Ba3InO (Pm-3m) | TM | formation energy -1.29 eV per atom
monoclinic Hg2 Pb3 S5 (C2/m, #12) | r2SCAN | formation energy -0.42 eV per atom
cubic F3 Ga1 Nb1 (Pm-3m, #221) | SCAN | formation energy -1.71 eV per atom
Hf2MoTiO8 (C222) | PBEsol | formation energy -3.02 eV per atom